First-principles data

Q: What does r²SCAN+rVV10 give for the reaction TaCl5 → TaCl4* + Cl* on bare Ru(0001) (1.01 nm² cell)?
A: The dTS(Ta–Cl) of the bond cleaved in the reaction is 3.09 Å, the lower limit on the imaginary-mode wavenumber at the TS is 117 cm^-1 and the ZPE correction to the transition-state energy, relative to the separated reactants is 0.00 eV.